YPd5P2 (yttrium palladium phosphide) (Immm) / DFT-r2SCAN / stiffness matrix element C11: 184 GPa / stiffness matrix element C12: 96.9 GPa / stiffness matrix element C13: 115 GPa / stiffness matrix element C22: 303 GPa / stiffness matrix element C23: 129 GPa / stiffness matrix element C33: 212 GPa
La2C3N6 (C2/m) / DFT-r2SCAN / stiffness matrix element C44: 16.8 GPa / stiffness matrix element C55: 19.2 GPa / stiffness matrix element C66: 24.1 GPa / stiffness matrix element C15: 9.5 GPa / stiffness matrix element C25: 4.5 GPa / stiffness matrix element C35: 4.7 GPa
CaMnTi(PO4)3 (Cc) / r2SCAN+U / stiffness matrix element C11: 207 GPa / stiffness matrix element C12: 89.0 GPa / stiffness matrix element C13: 92.4 GPa / stiffness matrix element C22: 190 GPa / stiffness matrix element C23: 86.3 GPa / stiffness matrix element C33: 203 GPa
CaNiRhP2 (calcium nickel rhodium phosphide) (I-4m2) / DFT-r2SCAN / stiffness matrix element C11: 223 GPa / stiffness matrix element C12: 70.0 GPa / stiffness matrix element C13: 102 GPa / stiffness matrix element C33: 216 GPa / stiffness matrix element C44: 82.5 GPa / stiffness matrix element C66: 42.4 GPa